Simulation summary

At the r2SCAN+rVV10 level, the (010) surface of Mn₂Ta₂O₇ (C2/m) (d_slab = 8.9 Å) (remark: not the ground state) shows an electron affinity of 3.0 eV.